DFT results

[SevenNet-l3i5 (machine-learned potential)] Rb4TeSeS4 (space group No. 8): average volume per atom = 34.1 Å³/atom